DFT results

Formula; Symmetry; System; Theory; Remark; Result; measured
FeCo₂Pd₂ intermetallic; I4/mmm; -; DFT (PBE); -; mean atomic volume 13.0 A^3/atom; -
Au₄NBr; I-4m2; -; DFT (PBEsol); -; ΔEf 0.56 eV atom⁻¹; -
molybdenum; Fm-3m; -; DFT (PBEsol); -; "electronic DOS in a window of about ±0.2 eV centered on the Fermi energy 1.205 states/eV per atom; average Fermi velocity 5.620 10⁵ m/s"; -
InBSb2; P3m1; -; PET-OMat-S (machine-learned potential); -; "G_VRH 16.23 GPa; Young's modulus (Voigt–Reuss–Hill average) 43.76 GPa; elastic constant C11 60.78 GPa; elastic constant C12 28.21 GPa; elastic constant C13 50.79 GPa; elastic constant C33 93.47 GPa"; -
cesium silver chromium chloride (Cs₂AgCrCl₆); P-3m1; +1% strain applied along the [11-20] axis; DFT (PBE); -; mean atomic volume 31.5 A^3/atom; -
indium gallium arsenide (In₂GaAs₃); Imm2; -; DFT (PBEsol); -; "a-axis lattice constant 4.194 angstrom; b-axis length 12.60 angstrom; unit-cell parameter c 5.957 angstrom; crystal density 5.529 g/cm³; avg. NN distance rNN 2.514 angstrom"; -
Ge₂Pb₃C₃Sn₂; P3m1; -; rev-vdW-DF2; -; mean atomic volume 22.5 A^3/atom; -
Cd3ZnS4; Pm; +1% biaxial strain in the (001) plane; PET-MAD-S 1.6 (machine-learned potential); -; "strain energy per atom 1.537 meV per atom; half-trace of the in-plane stress tensor (compression negative) 1.026 GPa"; -
diboron trioxide; R-3c; +3% equibiaxial strain in (0001); PBE0@PBE; -; calculated bandgap 7.06 eV; unstrained B2O3 (amorphous): optical gap 7.2 eV (UV absorption edge)
SiGe; I-4m2; -; WC; -; electronic DOS in a window of about ±0.2 eV centered on the Fermi energy 0.363 states/eV per atom; -
TiMo intermetallic; R-3m; at a pressure of 1.5 GPa; r2SCAN meta-GGA; -; "electronic DOS in a window of about ±0.2 eV centered on the Fermi energy 1.130 states/eV per atom; average Fermi velocity 4.318 10⁵ m/s"; -
Mo₂SSe₃; P-6m2; -; GFN1-xTB (tight binding); doubtful: it relaxed to a cell whose proportions differ from the given one's by over 8%; mean atomic volume 19.6 A^3/atom; -
TiRu2IrO8; P2/m; -; SevenNet-0 (machine-learned potential); -; ΔEf -1.45 eV atom⁻¹; -
hcp Ni; P63/mmc; -; WC; doubtful; average Fermi velocity 2.012 10⁵ m/s; -
Sr2TiPbO6; Amm2; at 6 GPa; DFT (PBE); -; "a-axis lattice constant 8.025 angstrom; b-axis length 5.808 angstrom; unit-cell parameter c 5.856 angstrom; crystal density 6.404 g/cm³; avg. NN distance rNN 2.069 angstrom; shortest Sr–neighbor distance in the first coordination shell 2.600 angstrom"; -
tungsten hemicarbide; Pbcn; -; DFT (PBEsol); -; electronic DOS in a window of about ±0.4 eV centered on the Fermi energy 0.471 states/eV per atom; -